Simulation summary

Crystal; Symmetry; System; Functional; Electron affinity χ [eV]
orthorhombic ZnSeO3 (zinc selenite); Pbca; (001)-oriented surface, top layer O, then Zn, from the bulk band edges; r2SCAN; 2.39
monoclinic Mg2Sn2As3P (001); C2; top layer a half-occupied layer of As, then Mg, from the bulk band edges; r2SCAN+rVV10; 3.65
monoclinic LaY3O6 (001); C2; top layer YO2, then YO, from the bulk band edges; HSE06; 0.43
tetragonal Cu2GaAlS4 (110); I-4; top layer CuAlS2, then CuGaS2, from the bulk band edges; r2SCAN; 3.80
triclinic Bi4(P2Se6)3 (001); P-1; top layer Se, then Se and 3 Se, from the bulk band edges; r2SCAN+rVV10; 4.21
monoclinic YScTe3 (10-2); P21/m; top layer Te, then Te and Sc, from the bulk band edges; r2SCAN+rVV10; 4.79
AgAlTeS; I212121; (110) surface, ending in AgAlTe2 over S, from the bulk band edges; r2SCAN+rVV10; 4.22
tetragonal Sr4CaTe5 (112); I4/mmm; top layer SrTe, then SrTe and CaTe, from the bulk band edges; r2SCAN+rVV10; 2.65